Calculated properties

r²SCAN-D4//PBE0-D3(BJ) run on the gas-phase reaction Pd(acac)2 + H2O → Pd(OH)(acac) + Hacac, acac: acetylacetonato (remark: not checked against measurements) finished: reaction enthalpy change, ΔH_rxn (298 K) = 179.6 kJ/mol
r²SCAN-D4//PBE0-D3(BJ) run on gas-phase reaction Hf(tBu)(NMe2)3 → HfH(NMe2)3 + Me2C=CH2 (remark: not checked against measurements) finished: reaction enthalpy change, ΔH_rxn (298 K) = 87.3 kJ/mol